Simulation summary

We ran PET-OMAD-S (machine-learned potential) on RbInS2 (space group I-42d) and found that its second-order elastic constant C11 is 61.84 GPa, its second-order elastic constant C12 is 25.19 GPa, its second-order elastic constant C13 is 17.63 GPa, its second-order elastic constant C33 is 19.93 GPa and its second-order elastic constant C44 is 9.39 GPa.